crystal	case	theory	remark	result
bare Ru(0001)	reaction Ru(EtCp)2 → C14H17Ru* + H* (by C-H scission; Ru(EtCp)2 = bis(ethylcyclopentadienyl)ruthenium) at a full inhibitor layer of 1-octanethiol (bound by OctSH → C8H17S* + ½ H2; 5.7 per nm²), less one molecule per cell,, 1.57 nm² cell	optB88-vdW//r2SCAN+rVV10	not checked against measurements; the reference layer relaxed to a lower form	reaction energy (from the separated reactants to the adsorbed products) 0.63 eV
clean W(110)	dimethylbis(methylcyclopentadienyl)hafnium adsorbed on a full inhibitor layer of acetic acid (bound by AcOH → C2H3O2* + ½ H2; 7.4 per nm²), 1.48 nm² of surface per supercell	transition-state theory on optB88-vdW//r2SCAN+rVV10	not checked against measurements; its electronic state is in doubt; with estimated vibrations	log10 of the rate constant of molecular desorption in s⁻¹ (150 °C) 12.3
amorphous SiO2 with 4.1 OH per nm²	reaction Ru(PhEt)(Et-chd) → Ru(PhEt)* + Et-chd (Ru(PhEt)(Et-chd) = (1-ethyl-1,4-cyclohexadiene)(ethylbenzene)ruthenium) at a full inhibitor layer of (dimethylamino)trimethylsilane (bound by SiMe3(NMe2) + H* → SiC3H9* + C2H7N; 2.8 per nm²), less one molecule per cell,, 1.45 nm² cell	HSE06-D3(BJ)//r2SCAN+rVV10	not checked against measurements; from a constrained structure, not a true saddle; one patch of a glass that a learned potential made; the constraint may raise the top; the slab has a lower form; the true top may be higher	transition-state energy (relative to the separated reactants) 1.92 eV; activation barrier (from the adsorbed state) 2.86 eV; shift of the transition-state energy by the inhibitor (inhibited less uninhibited surface, each at its best site) 1.56 eV
amorphous Al$_{2}$O$_{3}$ with a surface F density of 7.2 nm⁻²	reaction F* + Hf(NEtMe)4 → NEtMe* + HfF(NEtMe)3 (Hf(NEtMe)4 = tetrakis(ethylmethylamido)hafnium), 2.22 nm² of surface per supercell	optB88-vdW//r2SCAN+rVV10	r2SCAN+rVV10 missed its lab check on barriers; a lower path may exist; includes a rearrangement of the surface; one patch of a glass that a learned potential made; the saddle may be that of another motion; the slab has a lower form	activation barrier (from the adsorbed state) 2.64 eV
clean TiN (100) facet	reaction [CH3S]* + Mo(CO)6 → [CH3S]Mo(CO)5* + CO at a full inhibitor layer of methanethiol (bound by MeSH → CH3S* + ½ H2; 6.2 per nm²), 1.78 nm² supercell, gas pressure 10 Pa	transition-state theory on rev-vdW-DF2//r2SCAN+rVV10	not checked against measurements; from a constrained structure, not a true saddle; with estimated vibrations	Arrhenius activation energy of the reaction from the adsorbed state (250 °C) 1.59 eV; log10 of the rate constant of the reaction from the adsorbed state in s⁻¹ (250 °C) -4.7; log10 of the reverse rate constant in s⁻¹ (250 °C) 6.2; log10 of the reaction probability per collision (250 °C) -19.0
a-HfO$_{2}$ slab with 6.7 surface OH per nm²	reaction O-H* + HfCp(NMe2)3 → O-Hf(C5H5)(NMe2)2* + HNMe2 (HfCp(NMe2)3 = (cyclopentadienyl)tris(dimethylamido)hafnium) at a full inhibitor layer of acetic acid (bound by AcOH + OH* → C2H3O2* + H2O; 6.7 per nm²), less one molecule per cell,, 1.19 nm² supercell, gas pressure 10 Pa	transition-state theory on optB88-vdW//r2SCAN+rVV10	not checked against measurements; a surface atom is drawn up, over an unknown barrier; from a constrained structure, not a true saddle; one patch of a glass that a learned potential made; other bonds change too; the inhibitors move aside, over an unknown barrier; the separated products may be too high; the top may be a constrained point on the way into the layer; with estimated vibrations	log10 of the net rate per site in s⁻¹, ignoring competing reactions (150 °C) -19.9; log10 of the net rate per site in s⁻¹, ignoring competing reactions (250 °C) -17.4; log10 of the net rate per site in s⁻¹, ignoring competing reactions (350 °C) -15.8
bare Cu(111)	reaction HfCp(NMe2)3 → Hf(C5H5)(NMe2)2* + NMe2* (HfCp(NMe2)3 = (cyclopentadienyl)tris(dimethylamido)hafnium) at a full inhibitor layer of octylphosphonic acid (bound by OctPO3H2 → PC8H18O3* + ½ H2; 5.4 per nm²), 1.48 nm² cell	optB88-vdW//r2SCAN+rVV10	not checked against measurements; a structure isn't fully relaxed; a surface atom is drawn up, over an unknown barrier; from a constrained structure, not a true saddle; its electronic state is in doubt	transition-state energy (relative to the separated reactants) 3.17 eV; activation barrier (from the adsorbed state) 3.95 eV; shift of the transition-state energy by the inhibitor (inhibited less uninhibited surface, each at its best site) 3.57 eV
hydroxylated monoclinic ZrO2(-111), with 4.5 bridging OH per nm², carrying the product of Ru(C6H6)(chd) → Ru(C6H6)* + chd	reaction Ru(C6H6)* + H2 → RuH(C6H6·H)*, 1.33 nm² supercell, gas pressure 10 Pa	transition-state theory on ωB97M-V//r2SCAN+rVV10	not checked against measurements; a lower path may exist; the path runs on past a lower product; with estimated vibrations	log10 of the reverse rate constant in s⁻¹ (250 °C) 8.9
Cl/Si(100)-(2×1) at one Cl per dimer atom	methoxo(methyl)bis(methylcyclopentadienyl)hafnium adsorbed, 1.18 nm² of surface per supercell	r2SCAN+rVV10	not checked against measurements	molecular adsorption energy (negative if bound) -0.63 eV
Ru(0001) surface covered by disordered RuO$_{2}$ with 3.8 OH/nm² (Ru native-oxide model)	reaction Ru(chd)(CO)3 → C9H7O3Ru* + H* (by C-H scission; Ru(chd)(CO)3 = tricarbonyl(1,3-cyclohexadiene)ruthenium), 1.57 nm² of surface per supercell	RPBE//r2SCAN+rVV10	r2SCAN+rVV10 missed its lab check on barriers; a lower, reacted state exists; its electronic state is in doubt; one patch of a glass that a learned potential made	activation barrier (from the adsorbed state) 0.83 eV
clean Mo(110)	reaction Ru(EtCp)(dmpd) → C14H19Ru* + H* (by C-H scission; Ru(EtCp)(dmpd) = (2,4-dimethylpentadienyl)(ethylcyclopentadienyl)ruthenium), 1.12 nm² supercell, gas pressure 10 Pa	transition-state theory on rev-vdW-DF2//r2SCAN+rVV10	this method missed its lab check on sticking probabilities; a lower path may exist; crowded by its periodic images; the adsorbed molecule has a nearly broken bond	Arrhenius activation energy of the reaction from the adsorbed state (250 °C) 0.61 eV; log10 of the rate constant of the reaction from the adsorbed state in s⁻¹ (250 °C) 6.9
bare (100) face of germanium (asymmetric dimers, p(2×2) periodicity) versus noncrystalline SiO$_{2}$ carrying 4.1 OH groups per square nanometre	initial uptake of Si3H8 with no inhibitor, precursor partial pressure 10 Pa	transition-state theory on HSE06-D3(BJ)//r2SCAN+rVV10 (no better than guessing on published processes)	r2SCAN+rVV10 missed its lab check on sticking probabilities; first steps on ideal surfaces, not a film's selectivity; one patch of a glass that a learned potential made; the limits are for a further step that takes 1 s or no time; the slab has a lower form; this approach missed its lab check on selectivity	lower limit of log10 of the uptake rate on bare Ge over that on SiO2 (600 °C) 5.8; upper limit of log10 of the uptake rate on bare Ge over that on SiO2 (600 °C) 7.6